Simulation summary

MS2 gives SnTa6Sb in Pm-3, No. 200 an energy of formation of -0.2 eV/atom.

LDA+SOC gives YLa3N in Pm-3m, No. 221 (remark: doubtful: it includes the strain energy of another functional's geometry) an energy of formation of -0.6 eV/atom.

r2SCAN gives ordered Ta0.5Nb0.5 in P4/nmm, No. 129 an energy of formation of 0.0 eV/atom.

WC gives Sr4Se3O in Pm-3m, No. 221 an energy of formation of -2.1 eV/atom.

LDA predicts that Nb2TiC3 in P-3m1, No. 164 (remark: doubtful: it includes the strain energy of another functional's geometry) has an energy of formation of -0.8 eV/atom.

PW91 gives A15 CoV3 an energy of formation of -0.2 eV/atom.

r2SCAN predicts that NbTiCN in P3m1, No. 156 has an energy of formation of -0.9 eV/atom.

PET-OMAD-S (machine-learned potential) gives Li4HI3 in Pm-3m, No. 221 an energy of formation of -1.0 eV/atom.

In the lab, BP (cubic, F-43m) shows a formation enthalpy of -0.598 eV/atom (298 K). PET-OMat-S (machine-learned potential) predicts that BP in Fm-3m, No. 225 has an energy of formation of 0.6 eV/atom.

LAK predicts that MoNb in Pm-3m, No. 221 has an energy of formation of -0.1 eV/atom.

PET-OMat-S (machine-learned potential) predicts that PtHfSi in F-43m, No. 216 has an energy of formation of -1.0 eV/atom.

MACE-MPA-0 (machine-learned potential) gives TiTaNb2 in P4mm an energy of formation of 0.0 eV/atom.